Calculations on SiI adsorbed on Si-terminated Mo3Si(110) with r²SCAN+rVV10//rev-vdW-DF2 (remark: the same calculation in rev-vdW-DF2 missed its lab check) yield a ΔEf (vs. SiH4(g), HI(g), H2(g)) of -1.62 eV.
With r²SCAN-D4//ωB97X-D3(BJ), we obtain for the gas-phase DEA pathway of WCl4(OH) with WCl4⁻ as the ionic fragment and OH as the neutral fragment (remark: not checked against measurements) a thermochemical onset at 0 K of 1.64 eV.
With HSE, we obtain for a near-interface O vacancy in Al2O3/4H-SiC(0001) (5.4 Å deep in a-Al2O3 on Si-face 4H-SiC (0001), interface 1, 3 Al neighbours) (remark: one site in one model; includes a wider rearrangement of the stack; a lower structure may be missing; this method missed its lab check) an E(+2/0) − EV in terms of the 4H-SiC valence band edge of 0.44 eV, a depth of the +2/0 charge transition level below the conduction band edge of 4H-SiC of 2.69 eV, a +2/0 CTL referenced to the VBM of amorphous Al2O3 of 2.55 eV and a separation between the amorphous Al2O3 conduction-band edge and the +2/0 trap level, EC − Et of 2.89 eV.
With HSE06 ΔSCF on r²SCAN+rVV10 geometries, we obtain for a Cl atom (in BClHO; bonded to B) of the adsorbed product of the step O-BCl2* + H2O → O-BCl(OH)* + HCl (earlier: BCl3 binds at O-H and loses Cl as HCl) on α-cristobalite SiO2 (101) with silanol number αOH = 4.9 nm⁻² (single silanols) (areal coverage of 0.61 per square nanometer) (remark: its lab check passed, but had no case like this; the product may have lower forms) a Cl 2p3/2 binding energy (referenced to the vacuum level of the adsorbate-free surface, calibrated to one measured line) of 205.79 eV.
Calculations on an O atom (of a hydroxyl; neighbours In at 2.27 Å (which has 6 O), In at 2.31 Å (5 O), In at 2.41 Å (5 O); H at 0.979 Å; 0.98 Å from the defect) at interstitial H (charge -1; as a hydroxyl; nearest metals In at 2.6 Å, In at 2.7 Å, In at 2.7 Å, Zn at 2.9 Å and Zn at 3.1 Å) in amorphous In-Zn-O with In:Zn = 1:1 with r²SCAN ΔSCF (remark: a learned potential made the glass; metals trap two of the electrons, and in HSE06 such forms are almost never as stable as charge +1; includes a lasting rearrangement of the glass; without the cell's charged background, about 0.2 eV higher per unit of positive charge) yield a XPS chemical shift ΔEb of the O 1s level relative to its mean in the defect-free film of 1.62 eV.
Calculations on the first transition state in the aqueous cleavage of the Ga-O bond of Ga(OH)2(H2O)-OGa(OH)2(H2O) (a cluster model of Ga2O3) by HF2⁻ (3 further explicit waters, etchant at 1 mol/L, a path on which the metal first binds the new group; at this point: Ga-F forms and H transfer) with B3LYP-D4/C-PCM yield a Ga–O(leaving group) distance of 1.906 Å, a modulus of the imaginary frequency ωi of 50 cm^-1, a forming Ga–F bond distance of 2.729 Å and an angle of the bond being formed to the leaving-group bond of 83 degrees.
With rev-vdW-DF2, we obtain for the ruthenium (10-11) surface with adsorbed NH3 (supercell area of 0.93 nm²) (remark: at best metastable in rev-vdW-DF2) a Φ(θ = 7.6 nm⁻²) of 2.33 eV and a mean atoms-in-molecules (Bader) net charge per adsorbate at 7.6 per square nanometre of -0.03 e.
With B2GP-PLYP-D3(BJ)//ωB97X-D3(BJ), we obtain for the gas-phase dissociative electron attachment e⁻ + SiH(SiH3)2 → Si(SiH3)2⁻ + H (remark: not checked against measurements) a thermochemical onset at 0 K of 1.08 eV.
With HSE06 on r²SCAN+rVV10 geometries, we obtain for monoclinic (P21/c) ZrO2 with Al on 6.25% and Ce on 3.12% of cation sites and compensating vacancies on 1.56% of O sites (fully relaxed, single Zr29Al2CeO63 SQS) (remark: not checked against measurements) a highest occupied level relative to that of the polar Pca2_1 phase, aligned at the anions of -0.06 eV and a conduction band edge relative to that of the polar Pca21 phase, with levels aligned at the anions of 0.38 eV.
Calculations on an O atom (bonded to 1 In, 1 Ga and 2 Zn; 2.87 Å from the defect) at an O vacancy holding two H (charge +2; as one H on metal and a hydroxyl; the missing O was bonded to 3 In and 1 Zn; nearest metals In at 2.1 Å, In at 2.1 Å, In at 2.6 Å, Zn at 2.7 Å and Ga at 3.2 Å) in amorphous InGaZnO4 (cooled at 3 K/ps) with LAK on r²SCAN geometries (remark: such values missed their lab check; a learned potential made the glass) yield a nuclear quadrupole coupling constant C_Q of ¹⁷O of 2.73 MHz.
Calculations on the gas-phase dissociative ionization e⁻ + InF(OH)2 → In(OH)2⁺ + F + 2 e⁻ with r²SCAN-D4//ωB97X-D3(BJ) (remark: not checked against measurements) yield a thermochemical onset at 0 K of 12.29 eV.
With r²SCAN, we obtain for H interstitial in amorphous In-Ga-Zn-O (In:Ga:Zn = 4:1:1) (charge: -1, H–Zn bond: 1.77 Å, H–In bond: 1.81 Å, nearest O to H: 2.45 Å) (remark: a learned potential made the glass; this method's wavenumbers just missed their lab check) a harmonic ν_max of H of 1767 cm^-1 and a QB(H) of -0.46 e.
Calculations on initially clean Pt(111) after adsorption of 30.0 H atoms per nm² (0.80 nm² supercell) with r²SCAN+rVV10 (remark: a rebuilt layer, which a real surface needn't reach; r2SCAN+rVV10's magnetism here may be an artefact; this method missed its lab check on level shifts) yield a work function of 5.07 eV and a work function change relative to the unmodified surface of -0.73 eV.
Calculations on an O atom (bonded to 3 In and 1 Ga; 3.26 Å from the defect) at interstitial H (charge -1; as H on metal; nearest metals Ga at 1.6 Å, In at 1.9 Å, Ga at 2.7 Å, In at 2.9 Å and Ga at 3.0 Å) in amorphous In-Ga-O with In:Ga = 1:1 with LAK on r²SCAN geometries (remark: such values missed their lab check; a learned potential made the glass; usually not the lowest form at this charge; the sign means little, as η is near 1) yield a nuclear quadrupole coupling constant C_Q of ¹⁷O of -2.45 MHz.
Calculations on one HCl molecule in BPSG with an atomic ratio B:P:Si = 3:2:14 (modeled as Si28B6P4O75) (lowest-energy site in one cell, centered 2.9 Å from the nearest atom of the pristine glass, shortest contact H–O 1.61 Å) with r²SCAN on r²SCAN+rVV10 geometries (remark: not checked against measurements; the glass is a bond-switching model; for the intact gas, which may also react with the glass) yield an E(host + dissolved gas) − E(host) − E(free gas) of -0.27 eV.
Calculations on the breaking of the B-N bond in a cluster model of SiBN, B(OH)2-NHSiH3, on reaction with HF in the aqueous phase (1 M etchant, 3 more waters treated explicitly, associative channel) with DLPNO-CCSD(T)/CBS//B3LYP-D4 plus ωB97M-V/SMD solvation (remark: this method missed its lab check) yield a ΔG of the product complex vs. separated reactants (25 °C) of 0.8 kJ mol⁻¹.
With HSE06 on r²SCAN+rVV10 geometries, we obtain for the 180° DW on (100) in tetragonal PbTiO3 (+1% in-plane biaxial strain, polar axis out of plane) (remark: not checked against measurements; may not be converged with the cell's length) an energy barrier for domain-wall motion by one step, per unit area of 90.4 mJ/m².
Calculations on the gas-phase reaction CHCCHCHCCH → CHCCCCCH + H2 with CCSD(T)//PBE0-D3(BJ) (remark: not checked against measurements) yield an enthalpy of reaction at 298 K of 161.5 kJ mol⁻¹.
With ωB97M-V//ωB97X-D3(BJ), we obtain for the gas-phase dissociation AuF⁺ → Au + F⁺ (remark: not checked against measurements; includes a large, rough spin-orbit shift) a 0 K dissociation energy of 9.73 eV.
With optB88-vdW//rev-vdW-DF2, we obtain for Al(N(CH3)2)Cl2 adsorbed on Al/Sc-terminated Al3Sc(111) (remark: the same calculation in rev-vdW-DF2 missed its lab check on binding energies) a harmonic Gibbs free energy of adsorption at 10 Pa and 200 °C of -0.69 eV, a harmonic Gibbs free energy of adsorption at 10 Pa and 300 °C of -0.41 eV and a harmonic Gibbs free energy of adsorption at 10 Pa and 400 °C of -0.13 eV.
With RPBE//rev-vdW-DF2, we obtain for CH3CHNCH3(a) → CH3CNCH3(a) + H(a) on the (110) face of CsCl-prototype RuSi terminated by both Ru and Si an activation barrier relative to the adsorbed reactant of 0.67 eV and an apparent activation energy relative to the gas-phase reactant of 0.48 eV.
With r²SCAN-D4//ωB97X-D3(BJ), we obtain for the gas-phase dissociation Al(OMe) → Al + OCH3 (remark: not checked against measurements) a dissociation energy at 0 K of 4.80 eV.
Calculations on the reaction NH2* → NH* + H* on Rh(111) precovered with 7.9 NH per nm² (supercell area of 1.01 nm²) with harmonic transition-state theory on optB88-vdW//rev-vdW-DF2 (remark: the same calculation in rev-vdW-DF2 missed its lab check on clean surfaces' barriers; the barrier may be too high, as the path starts above the reactants' lowest state) yield a common logarithm of the rate constant of the back reaction in s⁻¹ per site, at 300 °C and unit coverages of 6.2.
Calculations on MoCl5 adsorbed on a full inhibitor layer of CF3COOH (bound by CF3COOH + OH* → C2O2F3* + H2O; 3.6 per nm²) on amorphous Al2O3 with 7.2 OH per nm² (1.11 nm² cell) with r²SCAN+rVV10 (remark: not checked against measurements; includes a rearrangement of the surface; one patch of a glass that a learned potential made; the slab has a lower form) yield a ΔE_ads for the molecularly adsorbed state (negative = stable) of -0.87 eV.